{"formula": "3C-SiC", "sg": "F-43m", "case": "P on Si's site next to a vacancy of Si, 3C polytype, charge 0, spin 3/2, about Cs symmetry", "xc": "PBEsol on HSE06 geometries", "net unpaired spin on all carbon atoms combined [electrons]": 2.78, "net unpaired spin on all phosphorus atoms combined [electrons]": 0.02, "net unpaired spin on all silicon atoms combined [electrons]": 0.21}